1. HgZn3S4 (Pmn21): r²SCAN maximum Pockels coefficient r$_{max}$ 3.93 pm/V, largest EO figure of merit n³r 59.5 pm/V, largest n³r divided by the dielectric constant along the field 5.48 pm/V